DFT results

NbZr4HfN6 (P3m1), S substitutional on N (site 5 of 6), 1 out of 18 / SevenNet-0 (machine-learned potential) (remark: doubtful) / substitution energy 1.3 eV